At the WC level, BaMg2S3 (Immm, No. 71) shows a calculated energy band gap of 1.78 eV.

According to DFT-HSE06, Al2CaTe4 (I422, No. 97) has a calculated energy band gap of 2.08 eV.